Simulation summary

Q: What does transition-state theory on optB88-vdW//r2SCAN+rVV10 give for MoO2Cl2 adsorbed on a full inhibitor layer of acetic acid (bound by AcOH + OH* → C2H3O2* + H2O; 3.4 per nm²), less one molecule per cell, on a-SiO₂ with a surface OH coverage of 4.1 per nm² (slab cell with a surface area of 1.45 nm²) (remark: not checked against measurements; one patch of a glass that a learned potential made; the slab has a lower form; with estimated vibrations)?
A: The Arrhenius E_a for molecular desorption at 400 °C is 0.83 eV, the log10 of the first-order rate constant for molecular desorption in s⁻¹ at 250 °C is 9.6, the log10 of the first-order rate constant for molecular desorption in s⁻¹ at 400 °C is 11.4 and the log10 of the first-order rate constant for molecular desorption in s⁻¹ at 550 °C is 12.5.